DFT results

| compound | symmetry | method | hole eff. mass (26° from bc-plane normal) [m_0] | b-axis hole effective mass [m_0] | m* of holes at 26° from the c-axis [m_0] |
|---|---|---|---|---|---|
| Zn₂GeSiN₄ | P2₁, No. 4 | DFT-r2SCAN | 1.1 | 2.3 | 3.6 |